H-terminated Ge(001)-(2×1) except at the reaction site, reaction SiH3Cl(g) → SiH2Cl* + H* (dissociative adsorption; SiH2Cl goes to the Ge atom and H to the Sn atom) at the two atoms of one dimer (bare Ge and bare Sn), 2.56 nm² supercell / rev-vdW-DF2//r2SCAN+rVV10 (remark: r2SCAN+rVV10 missed its lab check on barriers) / activation barrier (from the adsorbed state): 0.98 eV / transition-state energy (relative to the separated reactants): 0.56 eV / reverse barrier: 1.55 eV / overall barrier (largest rise from any state to a later one): 0.98 eV
gas-phase insertion reaction of SiHCl with SiHCl3 giving SiHCl2SiHCl2 / ωB97X-D3(BJ) / Hirshfeld charge on the Si at the reaction site in the product: 0.26 e
non-crystalline In–Ga–Zn oxide with [In]:[Ga]:[Zn] = 1:3:6, Ga atom (bonded to 4 O at 1.82 to 1.96 Å), melt-quench model no. 6, without defects / DFT (r2SCAN) (remark: such values missed their lab check; a learned potential made the glass) / quadrupole coupling C_Q of ⁷¹Ga: 18.9 MHz / field-gradient asymmetry η: 0.37
ordered Ga0.5Al0.5Sb (P-4m2), gallium-site beryllium, ordered alloy, at the chemical-potential limit that minimizes the defect formation energy, μ_Be = 0 eV and μ_Ga = -0.41 eV referenced to the elements / r2SCAN+rVV10 with HSE06 band edges + a hydrogenic model with r2SCAN's band mass (remark: not checked against measurements) / formation energy with Fermi level at valence band top (charge 0): 0.66 eV
the reaction SiCl4* → SiCl3* + Cl* on Si-terminated PtSi(011) (axes b < a < c) precovered with 5.1 F per nm², 1.58 nm² cell / optB88-vdW//rev-vdW-DF2 (remark: the same calculation in rev-vdW-DF2 missed its lab check on clean surfaces' barriers; the surface itself rearranges; the layer rearranges into a higher form than its reference, and a lower one may exist) / activation barrier from the adsorbed reactant: 1.88 eV / energy of the transition state relative to the gas-phase reactant: 1.38 eV / energy of the transition state less that on the clean surface, both relative to the gas: 1.34 eV
clean (110) surface of molybdenum, gain peak (mostly the C-H stretch of CH3 bonded to N; the higher in wavenumber of 2 such) in the infrared difference spectrum (after less before, reacting groups only, field normal to the surface, 20 cm-1 line width) of the step SiMe3(NMe2) → SiMe3* + NMe2*, 1.1 nm² surface cell / r2SCAN+rVV10 (remark: not checked against measurements; the product may have lower forms) / infrared intensity gained (per cell, as that of one line of the same height): 54 km/mol
second intermediate in the aqueous cleavage of the Si-Ge bond of Si(OH)2-Ge on an edge of a ten-atom cage cut from silicon and capped with H, as on a (100) face, with Si elsewhere (a cluster model of SiGe) by OH⁻, 3 further explicit waters, etchant at 1 mol/L, associative path; at this point: with the bond broken and a new group on the center / ωB97M-V/SMD//B3LYP-D4 / intrinsic atomic orbital charge on the central Si: 1.59 e / intrinsic atomic orbital charge on the leaving Ge: -0.50 e
amorphous InGaZnO4 with 6.9 OH per nm², band of the O-H stretch of hydrogen-bonded OH bonded to Ga and In (one mode per cell) at the reacting site before the step O-H* + O-AlCl2* → (O)2AlCl* + HCl (earlier: AlCl3 monomer binds at O-H and loses Cl as HCl), 1.2 nm² cell / r2SCAN+rVV10 (remark: such values missed their lab check in r2SCAN+rVV10; one small patch, and a learned potential made the glass; other bonds also changed, which the equation doesn't show; rough for a hydrogen-bonded group) / anharmonic wavenumber (Morse estimate): 3078 cm-1
TiSi2 (titanium disilicide) (Cmcm), titanium-site ruthenium / DFT (r2SCAN) / Bader charge of Ru: -0.80 e / magnetic moment of Ru: 0 μB / relaxation volume: -0.1 Å³ / shortest Ru-Si distance: 2.45 Å
one argon atom introduced into the amorphous Ti35Al15N50 structure, in one cell, at the most stable site, with nearby atoms Ti 2.44, Al 2.70, N 2.70, N 2.76, Ti 2.89, Ti 3.03 Å away, without zero-point energy / DFT (r2SCAN) (remark: not checked against measurements; the glass itself settled at a site, which makes this unsure; a most stable site has a host atom moved to another place, and a lower one may have been missed; a learned potential made the glass) / solution energy at the most stable site (per atom, from Ar gas): 2.36 eV
a free-standing (001) film of 6 cation layers cut from θ (C2/m) Al2O3, indexed on a 11.8 × 2.9 × 5.6 Å cell, 2×1 cell, with 1 H2O taken up on each face per 34 Å² cell / one-shot HSE06 on r2SCAN+rVV10 orbitals and geometries (remark: not checked against measurements; sensitive to the arrangement of H) / change in ionisation energy from the bare film (from the bulk band edge, mean of both faces): -3.13 eV
diamond cubic elemental silicon (Fd-3m), substitutional selenium dopant, neutral charge state, defect density 1×10²⁰ cm⁻³ / r2SCAN + T-matrix and Boltzmann transport (remark: this method missed its lab check; rough, as its electronic state depends on the k-points; sensitive to a small gap between the defect's levels) / lattice thermal conductivity at 300 K (free paths limited by boundaries to 20 nm): 12.4 W/(m K) / lattice thermal conductivity at 300 K (free paths limited by boundaries to 100 nm): 21.5 W/(m K) / lattice thermal conductivity at 300 K (free paths limited by boundaries to 1000 nm): 32.2 W/(m K)
bixbyite indium sesquioxide, indium-site aluminum adjacent to indium-site aluminum, charge +1, spin 1/2, on the In site with 6 O at a mean 2.18 Å and the In site with 6 O at a mean 2.19 Å, about C1 symmetry, nucleus: In with 6 O at 2.11 to 2.34 Å, 2.34 Å from the atom with the most spin / DD-PBE0 on HSE06 geometries (remark: the isotropic part lacks core polarization) / isotropic ¹¹⁵In hyperfine coupling a: -56.9 MHz / axial ¹¹⁵In hyperfine coupling b (A∥ = a + 2b): -0.51 MHz
a-SiO2 with 2.1 OSiMe3/nm² and 2.1 OH/nm², C atom (in C7H6O; bonded to 3 C) of reacted benzaldehyde (turned into C8H9O (with CH3 from the slab, on Si)), coverage 0.69 × 10¹⁴ cm⁻² / PBEsol ΔSCF on r2SCAN+rVV10 geometries (remark: not checked against measurements; one small patch, and a learned potential made the glass; the surface is metastable, as it has a lower form; other products may be lower) / core-level C 1s binding-energy shift (relative to C bonded to 3 C in gaseous benzaldehyde): -1.42 eV
amorphous In-Ga-Zn oxide (In:Ga:Zn = 1:4:1), O atom (bonded to 3 Ga; 2.83 Å from the defect) at an O vacancy holding two H (charge +2; as one H on metal and a hydroxyl; the missing O was bonded to 1 In, 1 Ga and 1 Zn; nearest metals Ga at 2.0 Å, In at 2.2 Å, Zn at 2.2 Å, Ga at 3.2 Å and Ga at 3.8 Å) / DFT (r2SCAN) (remark: not checked against measurements; a learned potential made the glass; without the cell's charged background, about 0.2 eV higher per unit of positive charge; with the core hole its sign may differ) / initial-state O 1s binding-energy shift (relative to its element's mean in the defect-free film): 0.11 eV / initial-state O 1s binding-energy shift (relative to the same atom without the defect): -0.21 eV
Ti2AlN (P63/mmc), titanium-site indium / optB86b-vdW on r2SCAN geometries (remark: not checked against measurements) / solution energy (against bulk In and bulk Ti): 3.69 eV
H/TiN(100) at a coverage of 8.4 atoms/nm² on the initially bare surface, recoil ejection of TiH from the surface, TiH kicked as a whole normal to and out of the surface, 4 Ti-N and 1 Ti-H bonds to the surface, Ti lying 2.78 Å below the top atom, 0.71 nm² lateral cell, 0 K / r2SCAN molecular dynamics (remark: not checked against measurements) / outward kinetic energy left to the TiH once it has escaped (estimated after a recoil of 8.8 eV): 0.12 eV / outward kinetic energy left to the TiH once it has escaped (estimated after a recoil of 9.292 eV): 0.68 eV / outward kinetic energy left to the TiH once it has escaped (estimated after a recoil of 11.23 eV): 2.56 eV
4H-carborundum, silicon-site arsenic adjacent to silicon-site vanadium, 4H polytype, charge 0, spin 1, on the hexagonal site of Si and the quasi-cubic site of Si, about Cs symmetry, nucleus: Si with 4 C at 1.84 to 1.90 Å, 3.09 Å from the atom with the most spin, mean of 2 alike / DD-PBE0 on HSE06 geometries / net spin on the atom (in its Voronoi cell): 0.010 electrons
clean (110) surface of tantalum, Cl atom (bonded to 3 Ta of the surface; one of 2 alike) of reacted Cl2 (split into 2 × Cl (on Ta)), coverage 0.81 × 10¹⁴ cm⁻² / r2SCAN ΔSCF on r2SCAN+rVV10 geometries (remark: other products may be lower) / core-level Cl 2p3/2 binding energy (from the Fermi level, calibrated to one measured line): 199.72 eV
amorphous Ga-Zn oxide (Ga:Zn = 1:5), O atom (bonded to 1 Ga and 3 Zn; 3.32 Å from the defect) at interstitial H (charge -1; as a hydroxyl; nearest metals Zn at 2.3 Å, Zn at 2.4 Å, Zn at 2.6 Å, Ga at 2.6 Å and Zn at 2.6 Å) / LAK on r2SCAN geometries (remark: such values missed their lab check; a learned potential made the glass; metals trap two of the electrons, and in HSE06 such forms are almost never as stable as charge +1; includes a lasting rearrangement of the glass) / quadrupole coupling C_Q of ¹⁷O: -1.16 MHz
non-crystalline In–Ga–Zn oxide with [In]:[Ga]:[Zn] = 4:1:1, metal atom (of those within 4 Å) whose 1s level changes most at interstitial H (charge +1) / LAK ΔSCF on r2SCAN geometries (remark: not checked against measurements; a learned potential made the glass; without the cell's charged background, about 0.2 eV higher per unit of positive charge; some sites aren't minima in HSE06; some sites include a lasting rearrangement of the glass) / core-level Ga 2p binding-energy shift (relative to its element's mean in the defect-free film, mean over 4 sites where that is Ga): 0.18 eV / core-level Ga 2p binding-energy shift (relative to its element's mean in the defect-free film, lowest of 4 sites where that is Ga): -0.60 eV / core-level Ga 2p binding-energy shift (relative to its element's mean in the defect-free film, highest of 4 sites where that is Ga): 0.62 eV / core-level In 3d binding-energy shift (relative to its element's mean in the defect-free film, mean over 22 sites where that is In): 0.24 eV / core-level In 3d binding-energy shift (relative to its element's mean in the defect-free film, lowest of 22 sites where that is In): -0.39 eV / core-level In 3d binding-energy shift (relative to its element's mean in the defect-free film, highest of 22 sites where that is In): 0.74 eV
surface-hydroxylated m-HfO2(-111) (2.3 OH_t and 2.3 OH_br per nm²), O atom (in C2CoNO3; bonded to C; one of 2 alike) of the adsorbed product of the step Co(CO)3(NO) → Co(CO)2(NO)* + CO, coverage 0.76 × 10¹⁴ cm⁻² / r2SCAN on r2SCAN+rVV10 geometries (remark: the product may have lower forms) / Bader charge of O (ground state): -1.14 e / range of the initial-state O 1s shifts over the like atoms (highest less lowest): 0.08 eV
the gas-phase protolysis ZrCl4 + CH3CH(CH3)OH → Zr(CH3CH(CH3)O)Cl3 + HCl / transition-state theory with Eckart tunneling on r2SCAN-D4//ωB97X-D3(BJ) (remark: the same calculation in ωB97M-V missed its lab check on rates) / log10 of the rate constant in cm³ molecule⁻¹ s⁻¹ (100 °C, high-pressure limit): -13.0 / log10 of the rate constant in cm³ molecule⁻¹ s⁻¹ (200 °C, high-pressure limit): -13.3 / log10 of the rate constant in cm³ molecule⁻¹ s⁻¹ (300 °C, high-pressure limit): -13.6 / log10 of the rate constant in cm³ molecule⁻¹ s⁻¹ (400 °C, high-pressure limit): -13.7
wurtzite AlN (P63mc), Hf on Al's site next to interstitial H, charge -1, spin 1/2, about C1 symmetry, nucleus: Al with 4 N at 1.87 to 1.92 Å, 2.97 Å from the atom with the most spin / r2SCAN on HSE06 geometries / quadrupole coupling eQVzz/h of ²⁷Al: -1.85 MHz / net spin on the atom (in its Voronoi cell): 0.117 electrons